dissociation of adsorbed N₂H₄ into adsorbed NH₂NH and H on NH-precovered Ir(211) (9.1 NH per nm²), periodic surface cell of 1.09 square nanometres; optB88-vdW//rev-vdW-DF2 (remark: the same calculation in rev-vdW-DF2 missed its lab check on clean surfaces' barriers; the layer rearranges into a higher form than its reference, and a lower one may exist; any barrier to entering the layer is left out); transition-state level on the energy profile, with the gas-phase reactant as zero 0.08 eV
the reaction WOF4* → WOF3* + F* on Si-terminated tetragonal WSi2(112) precovered with 12.1 O per nm², 1.24 nm² cell; optB88-vdW//rev-vdW-DF2 (remark: the same calculation in rev-vdW-DF2 missed its lab check on clean surfaces' barriers; the barrier may be too high, as the path starts above the reactants' lowest state; the surface itself rearranges; the layer rearranges into a higher form than its reference, and a lower one may exist; may include a further rebuilding of the surface; DFT didn't follow the whole path; an earlier saddle may be higher); transition-state level on the energy profile, with the gas-phase reactant as zero 0.26 eV
reaction Rh(EtCp)(cod)* → Rh(cod)* + (EtCp)* on Rh(211) precovered with 7.9 O per nm², 1.78 nm² cell, cod: 1,5-cyclooctadiene; r2SCAN+rVV10//rev-vdW-DF2 (remark: the same calculation in rev-vdW-DF2 missed its lab check on clean surfaces' barriers; any barrier to entering the layer is left out; the slab's lower magnetic state isn't used); transition-state level on the energy profile, with the gas-phase reactant as zero -0.92 eV
CH₃CH₂I* dissociation to C₂H₅* and I* on the PhEt-covered Mo(110) surface (1.7 PhEt/nm²), 1.75 nm² cell, PhEt: ethylbenzene; rev-vdW-DF2 (remark: this method missed its lab check on clean surfaces' barriers; a structure isn't fully relaxed; the search may have missed a lower arrangement of the layer; any barrier to entering the layer is left out); transition-state level on the energy profile, with the gas-phase reactant as zero -0.98 eV
Mo(C₆H₆)₂* → Mo(C₆H₆)* + C₆H₆* on tetragonal MoSi₂(112) (Si-terminated) with 6.1 Cl/nm² preadsorbed, periodic surface cell of 1.65 square nanometres; rev-vdW-DF2 (remark: this method missed its lab check on clean surfaces' barriers; the barrier may be too high, as the path starts above the reactants' lowest state; the surface itself rearranges; the layer rearranges into a higher form than its reference, and a lower one may exist; the search may have missed a lower arrangement of the layer; may include a further rebuilding of the surface; only an estimate, as no saddle converged); transition-state level on the energy profile, with the gas-phase reactant as zero 1.26 eV
conversion of adsorbed CH₃OH to adsorbed CH₂OH plus adsorbed hydrogen on Ru(0001) covered beforehand by 1.3 hfac per nm², 1.59 nm² cell, hfac: hexafluoroacetylacetonate; rev-vdW-DF2 (remark: this method missed its lab check on clean surfaces' barriers; any barrier to entering the layer is left out); transition-state level on the energy profile, with the gas-phase reactant as zero -0.44 eV
TiSi₂(111) surface reaction SiH₃N(CH₃)₂* → SiH₂N(CH₃)₂* + H* (C54 structure, Si-terminated slab, 5.9 at./nm² of preadsorbed I), periodic surface cell of 1.36 square nanometres; rev-vdW-DF2 (remark: this method missed its lab check on clean surfaces' barriers; the layer has a lower arrangement that the search missed; the saddle has no imaginary mode on a rigid slab; the surface itself rearranges; any barrier to entering the layer is left out); transition-state level on the energy profile, with the gas-phase reactant as zero 0.24 eV
the reaction AlH3(N(CH3)3)* → AlH2(N(CH3)3)* + H* on Al/Ni-terminated NiAl(110) precovered with 3.0 (EtCp) per nm², 1.64 nm² cell; RPBE//rev-vdW-DF2 (remark: any barrier to entering the layer is left out); transition-state level on the energy profile, with the gas-phase reactant as zero -0.04 eV
AlH(CH₃)₂* dissociation to Al(CH₃)₂* + H* on the (100) face of Al-terminated RuAl carrying 11.2 CO per nm², periodic surface cell of 1.07 square nanometres; rev-vdW-DF2 (remark: this method missed its lab check on clean surfaces' barriers; the surface itself rearranges; the layer rearranges into a higher form than its reference, and a lower one may exist); transition-state level on the energy profile, with the gas-phase reactant as zero 1.13 eV